Simulation summary

Within r2SCAN+U, ZrVO4 (space group #109) is found to have a Bader volume averaged over Zr sites of 10.0 Å3, a Bader volume averaged over V sites of 6.9 Å3 and a Bader volume averaged over O sites of 12.8 Å3.
ScPd3Au3 (space group #148) was studied in DFT (r2SCAN), where its volume equals 16.6 Å³ per atom.
Within DFT (r2SCAN), Au2InSb (space group #38) is found to have a shortest Au–Sb bond length of 2.78 Å and a shortest Au–In bond length of 2.83 Å.
La2Pd3Si (space group Pmm2) was studied in DFT (r2SCAN), where its interband imaginary permittivity ε″ at 3 eV equals 12 and its interband imaginary permittivity ε″ at 5 eV equals 7.1.
Within DFT (r2SCAN), SrPd2InGe (space group #129) is found to have a hyperbolic bandwidth of 0.00 eV and a mean imaginary dielectric constant ε₂ due to interband transitions at wavelengths of 800 to 2500 nm of 35.
Zr2Rh3Ga9 (space group #63) was studied in DFT (r2SCAN), where its resistivity × MFP, worst axis equals 92.0 ×10⁻¹⁶ Ω m².
Within r2SCAN shifted to the HSE06 gap, K5HF4 (space group #166) is found to have a n(0) of 1.44, an ε∞ of 2.07, a refractive index at 589 nm of 1.45, a Δn (long-wavelength limit) of 0.001, a birefringence at 589 nm of 0.001 and a constringence of 50.
Within DFT (r2SCAN), Y7Te (space group #63) is found to have a logarithmic volume derivative of the magnetic moment of 1.08 and a bulk modulus of 45.6 GPa.
YRhGaAl4 (space group P4/mmm) was studied in DFT (r2SCAN), where its EFG Vzz (Al) equals 4.40 ×10²¹ V/m², its aluminum electric field gradient (EFG) asymmetry parameter equals 0.63, its Al quadrupolar coupling constant CQ (absolute value) equals 15.6 MHz and its highest zero-field quadrupole resonance frequency of the Al nuclei equals 4.39 MHz.
Within DFT (r2SCAN), TiPd2Zn (space group #225) is found to have a λ_dip (reflectance) of 450 nm and a reflectivity at the dip wavelength of 40 %.
Within DFT (r2SCAN), FeVSe3 (space group #1) is found to have a Curie-Weiss temperature θCW of -863 K.
Within r2SCAN+rVV10, Y8CP3Te4 (space group #166) is found to have an incompressibility of 82 GPa.
Mn4GaC2 (space group #63) was studied in DFT (r2SCAN), where its C 2p orbital occupancy per atom equals 3.4 and its DOS-weighted average of E − EF over occupied C 2p states equals -4.95 eV.
Within DFT (r2SCAN), Zr4IrAg (space group #123) is found to have a Fermi-level DOS including spin-orbit effects of 0.62 per eV per atom.
CsCdScF6 (space group #74) was studied in DFT (r2SCAN), where its average net Bader charge per Cs atom equals 0.95 e, its average net Bader charge per Cd atom equals 1.51 e, its average net Bader charge per Sc atom equals 2.25 e and its average net Bader charge per F atom equals -0.79 e.
SrPdCl6 (space group #166) was studied in r2SCAN+rVV10, where its energy offset between the first and second valence bands equals 0.39 eV.